Compound, Case, Theory, Remark, Shortest H–Co bond length between adsorbate and surface [Å], Shortest H–Al bond length between adsorbate and surface [Å]
single H atom bound to the Al/Co-terminated CoAl(110) slab already bearing 14.3 O adatoms per nm², A = 0.91 nm², rev-vdW-DF2, the surface itself rearranges; the program warned about an electronic state; the layer rearranges into a lower form than its reference; the layer has a lower arrangement that the search missed; may include a further rebuilding of the surface; the layer is metastable, 1.60, 2.02